Calculated properties

We ran RPA on RPBE's orbitals, for r2SCAN+rVV10's lowest face on rhombohedral BiAlO3 [R3c] and found that its γ_RPA is 0.87 J m⁻².
We ran the study of adsorption in BEEF-vdW (on RPBE's structures) on a (001)-oriented surface of TiAl2Si [Pmma] and found that its σ_BEEF-vdW(ΔE_ads(H)) is 0.11 eV, its σ_BEEF-vdW(ΔE_ads(N)) is 0.45 eV and its BEEF-vdW error estimate for the adsorption energy of hydrogen relative to that of nitrogen is 0.37 eV.
When SrLaAlGeO6 [F-43m] is calculated with G0W0 with spin-orbit coupling, the calculated electronic band gap is 6.02 eV.
We ran r2SCAN+rVV10 on Pd8Au7In3 [Cmmm] and found that its heat of formation is -0.34 eV per atom.
When Y3Si6N11 [P4bm] is calculated with r²SCAN, the heat of formation is -1.53 eV per atom.
When Sc7N9 [P4/mmm] is calculated with r²SCAN, the heat of formation is -1.83 eV per atom.
When KLa2InO5 [I4/mcm] is calculated with HSE06, the calculated electronic band gap is 3.88 eV.
We ran r2SCAN+U, at the ground state's structure on Cs2KLuH6 [Fm-3m] and found that its estimated energy separation from the Ce³⁺ 5d state to the conduction band minimum is 1.03 eV.
We ran r²SCAN on BaNb2O3 [I4/mmm] and found that its atomic volume is 15.5 A^3/atom.
We ran r²SCAN on RbZn2VMoO8 [C2/c] and found that its rigidity modulus is 8 GPa and its Young's modulus (Y) is 23 GPa.
We ran r²SCAN on Ir3InN [Pm-3m] and found that its heat of formation is 0.52 eV per atom.
When the (010) surface of Cs2PtAu2 [Cmce] is calculated with r2SCAN+rVV10, the surface energy γ is 0.29 J m⁻².
We ran r²SCAN on La2TmRu2 [I4/mmm] and found that its atomic volume is 22.0 A^3/atom.
When La4Al6O15 [C2/c] is calculated with HSE06, the total magnetic moment per atom is 0.00 μB per atom.
When RbNaBa5Sc4Sn4 [I4mm] is calculated with r2SCAN+rVV10, the atomic volume is 39.2 A^3/atom.
We ran r²SCAN on Rb2GdScO4 [Pbcm] and found that its heat of formation is -2.88 eV per atom.